Computed values

When Sr3SbBO3 in P63/mmc is calculated with r²SCAN, the depth of the in-gap state of the self-trapped hole is 0.73 eV and the EST (hole) is 0.324 eV.
We ran r²SCAN on tetragonal TaBO4 in I41/amd and found that its depth of the in-gap state of the self-trapped hole is 1.01 eV, its EST (hole) is 0.09 eV and its O-centered hole polaron level depth is 1.01 eV.
When trigonal Bi2Ca4O9 in P-3c1 is calculated with r²SCAN, the depth of the in-gap state of the self-trapped hole is 1.86 eV, the EST (hole) is 0.58 eV and the O-centered hole polaron level depth is 1.86 eV.
When tetragonal CaSO4 in I41/amd is calculated with r²SCAN, the depth of the in-gap state of the self-trapped hole is 2.17 eV and the EST (hole) is 0.777 eV.
We ran r²SCAN on hexagonal InYO3 in P63cm and found that its depth of the in-gap state of the self-trapped hole is 1.29 eV and its EST (hole) is 0.368 eV.
We ran r²SCAN on Rb2BaNb2O7 in C2/m and found that its depth of the in-gap state of the self-trapped hole is 1.74 eV, its EST (hole) is 0.66 eV and its O-centered hole polaron level depth is 1.74 eV.
We ran r²SCAN on Al2Ge2O7 in C2/c and found that its depth of the in-gap state of the self-trapped hole is 2.99 eV and its EST (hole) is 0.996 eV.
We ran r²SCAN on trigonal SnTi2O6 in P-31m and found that its depth of the in-gap state of the self-trapped hole is 1.51 eV and its EST (hole) is 0.493 eV.
When orthorhombic In2BaTe2S2 in Cccm is calculated with r²SCAN+rVV10, the depth of the in-gap state of the self-trapped hole is 0.35 eV and the EST (hole) is 0.025 eV.
We ran r²SCAN on cubic ordered In1.5Ga0.5O3 in Ia-3 and found that its depth of the in-gap state of the self-trapped hole is 1.05 eV and its EST (hole) is 0.35 eV.
When La2TiO5 in Pnma is calculated with r²SCAN, the depth of the in-gap state of the self-trapped hole is 2.22 eV, the EST (hole) is 0.90 eV and the O-centered hole polaron level depth is 2.22 eV.
When monoclinic WBa2O3F4 in Cc is calculated with r²SCAN+rVV10, the depth of the in-gap state of the self-trapped hole is 3.64 eV and the EST (hole) is 1.42 eV.
We ran r²SCAN on orthorhombic CdLi2GeS4 in Pmn21 and found that its depth of the in-gap state of the self-trapped hole is 0.82 eV and its EST (hole) is 0.21 eV.
We ran r²SCAN on rhombohedral MgCN2 in R-3m and found that its depth of the in-gap state of the self-trapped hole is 1.34 eV and its EST (hole) is 0.18 eV.
We ran r²SCAN on grossite (Al4CaO7) and found that its depth of the in-gap state of the self-trapped hole is 2.52 eV and its EST (hole) is 0.941 eV.
When monoclinic Al2GaN3 in Cm is calculated with r²SCAN, the depth of the in-gap state of the self-trapped hole is 0.68 eV and the EST (hole) is 0.011 eV.
When monoclinic TaLaO4 in P21/c is calculated with r²SCAN, the depth of the in-gap state of the self-trapped hole is 1.92 eV and the EST (hole) is 0.696 eV.
When triclinic AsSeS5 in P1 is calculated with r²SCAN+rVV10, the depth of the in-gap state of the self-trapped hole is 0.28 eV and the EST (hole) is 0.057 eV.
When β-Zr2O9P2 is calculated with r²SCAN, the depth of the in-gap state of the self-trapped hole is 2.44 eV, the EST (hole) is 0.95 eV and the O-centered hole polaron level depth is 2.44 eV.
We ran r²SCAN on triclinic Ra2Sb2O7 in P-1 and found that its depth of the in-gap state of the self-trapped hole is 2.89 eV and its EST (hole) is 0.978 eV.
We ran r²SCAN+rVV10 on tetragonal CuLi3O3 in P42/mnm and found that its depth of the in-gap state of the self-trapped hole is 1.06 eV and its EST (hole) is 0.323 eV.
We ran r²SCAN on La3RhO6 in R-3 and found that its depth of the in-gap state of the self-trapped hole is 1.29 eV and its EST (hole) is 0.61 eV.
We ran r²SCAN+rVV10 on triclinic Ga3Sr3N5 in P-1 and found that its depth of the in-gap state of the self-trapped hole is 0.51 eV and its EST (hole) is 0.07 eV.
When orthorhombic Mg2AsN3 in Cmc21 is calculated with r²SCAN, the depth of the in-gap state of the self-trapped hole is 0.90 eV and the EST (hole) is 0.106 eV.
We ran r²SCAN+rVV10 on tetragonal Ba2OSe in P4/nmm and found that its depth of the in-gap state of the self-trapped hole is 0.59 eV and its EST (hole) is 0.21 eV.
When rhombohedral MoSr3O6 in R-3 is calculated with r²SCAN, the depth of the in-gap state of the self-trapped hole is 2.24 eV and the EST (hole) is 0.88 eV.
When monoclinic WSrO4 in P21/c is calculated with r²SCAN, the depth of the in-gap state of the self-trapped hole is 2.36 eV and the EST (hole) is 0.939 eV.
When Cs2CdFe(CN)6 in Fm-3m is calculated with r²SCAN, the depth of the in-gap state of the self-trapped hole is 1.44 eV and the EST (hole) is 0.66 eV.
We ran r²SCAN on trigonal AlGeO3 in P-31m and found that its depth of the in-gap state of the self-trapped hole is 1.15 eV and its EST (hole) is 0.23 eV.
We ran r²SCAN on MgSiO3 in Pbca and found that its depth of the in-gap state of the self-trapped hole is 2.54 eV and its EST (hole) is 1.081 eV.
We ran r²SCAN on tetragonal Zn3P2S8 in P-4n2 and found that its depth of the in-gap state of the self-trapped hole is 0.79 eV and its EST (hole) is 0.15 eV.